Crystal, Symmetry, System, Method, Remark, Result
(100)-oriented orthorhombic MgCdZnS₃ surface, "Imm2, No. 44", slab thickness = 7.9 Å, TASK, -, ionisation energy 6.4 eV
AgCu₇, -, "film, in (100) orientation,, film thickness ~7 Å", r2SCAN, -, E_vac − EF 4.5 eV
AgBS2, -, "(100) film, about 13 Å thick (on the ordered crystal's own axes)", HSE06, -, theoretical E_gap 2.4 eV
NiGeO3, R-3, "(11-20) surface, 7.4 Å film", HSE06, -, theoretical E_gap 3.5 eV
Sr2CaAs2O8, R-3m, -, evGW@r2SCAN, -, theoretical E_gap 7.8 eV
ZrIr₄Sn₆, -, "film, in (001) orientation,, ~10 Å thick, indexed on the ordered crystal's axes", PBEsol, -, cell length a 6.897 Å; avg. NN distance rNN 2.638 Å; thickness between the outermost atoms 9.269 Å
rhombohedral Fe₄Ni₃, "R3m, No. 160", -, EAM (force field), without LO-TO splitting, maximum zone-center phonon frequency (no LO-TO splitting) 444 1/cm
(110)-oriented tetragonal CrZn₄ surface, "I4/m, No. 87", slab thickness = 8.4 Å, PBEsol, -, net magnetic moment μ 0.7 μB per atom
rhombohedral Sc₃RhPt₃, "R3̄, No. 148", "Zr on the Sc site (Zr_{Sc}), dopant: Zr, 3.33%", HSE12s, -, electronic DOS in a window of about ±0.4 eV centered on the Fermi energy 0.393 states/eV per atom
Pt2ZnGa2, P4/mbm, "(100) surface, 13.9 Å film", HSE06, doubtful: it includes the strain energy of another functional's geometry, surface formation energy 1.6 J m-2
(001)-oriented orthorhombic RhPt₃In surface, "Cmcm, No. 63", slab thickness = 5.9 Å, PBEsol, doubtful, electronic DOS in a window of about ±0.2 eV centered on the Fermi energy 1.217 states/eV per atom
(100)-oriented tetragonal Cs₂ReFBr₅ surface, "I4mm, No. 107", slab thickness = 11.2 Å, PBEsol, not the ground state, electron affinity 4.7 eV
Ti4TaRu3Al2, P4mm, "(110) surface, 8.5 Å film", HSE06, -, electronic DOS in a window of about ±0.2 eV centered on the Fermi energy 0.377 states/eV per atom
VMo4Ge3, C2/c, "neutral Mo-on-V antisite, 32-atom cell", PBEsol, -, electronic DOS in a window of about ±0.4 eV centered on the Fermi energy 0.620 states/eV per atom
cubic Fe₃Al (triiron aluminide), "Fm3̄m, No. 225", "Cu on the Al site (Cu_{Al}), 1 out of 8", PBEsol, -, cell length a 5.656 Å; average distance from the impurity site to the 8 nearest atoms 2.423 Å; change in cell volume per atom -0.100 %
rhombohedral LaNi₂In, "R3̄m, No. 166", -, SevenNet-0 (machine-learned potential), -, atomic volume 20 A^3/atom